At the r2SCAN with HSE06 band edges level, F on O's site in alpha-TeO2 [P41212] shows a (−1/+1) thermodynamic transition level above the valence band edge of 2.82 eV and a (−1/+1) thermodynamic transition level below the conduction band edge of 1.33 eV.

At the r2SCAN with HSE06 band edges level, Ge on Be's site in BeGeN2 [Pna21] (remark: further charges may be stable) shows a (0/+2) thermodynamic transition level above the valence band edge of 3.79 eV and a (0/+2) thermodynamic transition level below the conduction band edge of 1.24 eV.

According to HSE06, a Cl-for-S substitution (Cl_S) in lithium hexathiohypodiphosphate [No. 164] (6i site at (0.23, 0.77, 0.24)) has a (0/+1) thermodynamic transition level above the valence band edge of 1.88 eV, a (0/+1) thermodynamic transition level below the conduction band edge of 1.85 eV, a (−1/0) thermodynamic transition level above the valence band edge of 1.90 eV and a (−1/0) thermodynamic transition level below the conduction band edge of 1.83 eV.

According to r2SCAN, Si on C's site next to interstitial O in 4H-SiC [P63mc] has a (0/+2) thermodynamic transition level above the valence band edge of 0.94 eV and a (−2/0) thermodynamic transition level above the valence band edge of 2.33 eV.

At the r2SCAN with HSE06 band edges level, an Al-for-Mg substitution (Al_Mg) in GaMg2SbN4 [No. 31] shows a (0/+1) thermodynamic transition level above the valence band edge of 2.61 eV and a (0/+1) thermodynamic transition level below the conduction band edge of 0.03 eV.

According to HSE06, Tb on Ag's site in Ag2In2Te3S [C2] (remark: further charges may be stable; 4f levels left out) has a (+1/+2) thermodynamic transition level above the valence band edge of 1.02 eV, a (+1/+2) thermodynamic transition level below the conduction band edge of 0.04 eV, a (0/+1) thermodynamic transition level above the valence band edge of 1.05 eV and a (0/+1) thermodynamic transition level below the conduction band edge of 0.01 eV.

At the HSE06 level, a Hf vacancy (V_Hf) in Hf3O3N2 [No. 63] (Wyck. 4c, x/a = 0, y/b = 0.19, z/c = 0.25) shows a (+1/+2) thermodynamic transition level above the valence band edge of 1.59 eV, a (+1/+2) thermodynamic transition level below the conduction band edge of 2.99 eV, a (0/+1) thermodynamic transition level above the valence band edge of 1.90 eV, a (0/+1) thermodynamic transition level below the conduction band edge of 2.68 eV, a (−4/0) thermodynamic transition level above the valence band edge of 2.32 eV and a (−4/0) thermodynamic transition level below the conduction band edge of 2.25 eV.

At the HSE06 level, the F self-interstitial (F_i) in cubic Y3KF10 shows a (0/+1) thermodynamic transition level above the valence band edge of 0.60 eV, a (0/+1) thermodynamic transition level below the conduction band edge of 8.56 eV, a (−1/0) thermodynamic transition level above the valence band edge of 1.53 eV and a (−1/0) thermodynamic transition level below the conduction band edge of 7.63 eV.

According to HSE06, Li on Cd's site in HgCd2Se3 [Cc] (site 4a at 0.0 0.25 0.5) (remark: further charges may be stable) has a (−1/+1) thermodynamic transition level above the valence band edge of 0.10 eV and a (−1/+1) thermodynamic transition level below the conduction band edge of 0.84 eV.

At the DD-RSH-CAM level, a Se antisite on the Zn site (Se_Zn) in Zn4SeS3 [No. 215] shows a (+1/+2) thermodynamic transition level above the valence band edge of 0.70 eV, a (+1/+2) thermodynamic transition level below the conduction band edge of 3.04 eV, a (0/+1) thermodynamic transition level above the valence band edge of 1.08 eV, a (0/+1) thermodynamic transition level below the conduction band edge of 2.66 eV, a (−1/0) thermodynamic transition level above the valence band edge of 2.53 eV and a (−1/0) thermodynamic transition level below the conduction band edge of 1.21 eV.

According to r2SCAN, Nb on Zr's site next to interstitial O in monoclinic ZrO2 [P21/c] has a (−2/−1) thermodynamic transition level above the valence band edge of 3.62 eV.

At the r2SCAN with HSE06 band edges level, a Cu vacancy (V_Cu) in In2ZnCu2S5 [No. 8] (crystallographic site 2a located at 0.2, 0, 0.2) shows a (−1/0) thermodynamic transition level above the valence band edge of 0.09 eV and a (−1/0) thermodynamic transition level below the conduction band edge of 1.07 eV.